r²SCAN+rVV10 run on TaMoSe₃Te (P3m1, #156), neutral oxygen interstitial, 24-site supercell, all Δμ = 0 relative to the elemental phases (remark: doubtful: it includes the strain energy of another functional's geometry) finished: formation energy = -1.68 eV
PET-OMat-S (machine-learned potential) run on ordered WS₁.₅Se₀.₅ (P3̄m1, #164), neutral tungsten-site vacancy (next to 3 S and 3 Se), 36-site supercell, all Δμ = 0 relative to the elemental phases (remark: doubtful: it includes the strain energy of another functional's geometry) finished: formation energy = 4.70 eV
PW91 run on CsSr₂AsCl₂ (P6̄m2, #187), neutral arsenic-site vacancy, 24-site supercell, all Δμ = 0 relative to the elemental phases (remark: doubtful: it includes the strain energy of another functional's geometry) finished: formation energy = 3.34 eV
r²SCAN run on TaW₂Mo₂N₅ (P6̄m2, #187), neutral molybdenum-site vacancy, 40-site supercell, all Δμ = 0 relative to the elemental phases finished: formation energy = -0.83 eV
GGA-PBEsol run on ordered LiTa₀.₅Nb₀.₅O₃ (R3, #146), neutral fluorine interstitial, 40-site supercell, all Δμ = 0 relative to the elemental phases (remark: doubtful: it includes the strain energy of another functional's geometry) finished: formation energy = 0.70 eV
PET-OMat-S (machine-learned potential) run on Ta₅NbN₆ (Pm, #6), neutral carbon interstitial, 24-site supercell, all Δμ = 0 relative to the elemental phases finished: formation energy = 3.03 eV
PET-OMAD-S (machine-learned potential) run on La3InC (Pm-3m), neutral C vacancy, 40-atom cell, from the pure elements finished: formation energy = -0.58 eV
LAK run on CuPt-ordered In₀.₅Ga₀.₅P, neutral indium-site vacancy, 28-site supercell, all Δμ = 0 relative to the elemental phases (remark: doubtful: it includes the strain energy of another functional's geometry) finished: formation energy = 4.40 eV
vdW-DF2 run on SrTiO₃ (Amm2, #38), neutral strontium-site vacancy, 40-site supercell, all Δμ = 0 relative to the elemental phases (remark: doubtful: it includes the strain energy of another functional's geometry) finished: formation energy = 8.42 eV
r²SCAN+rVV10 run on ordered Hf₀.₂₅Zr₀.₇₅SiS (I4mm, #107), neutral silicon-site vacancy, 24-site supercell, all Δμ = 0 relative to the elemental phases (remark: doubtful: it includes the strain energy of another functional's geometry) finished: formation energy = 2.21 eV
MACE-MPA-0 (machine-learned potential) run on Ge5Si3 (P3m1), neutral Si vacancy (site 2 of 3), 32-atom cell, Si-rich finished: formation energy = 1.92 eV
optB88-vdW run on ordered Al₀.₂₅Ga₀.₇₅Sb (P4̄3m, #215), neutral aluminum self-interstitial, 32-site supercell, all Δμ = 0 relative to the elemental phases (remark: doubtful: it includes the strain energy of another functional's geometry) finished: formation energy = 2.19 eV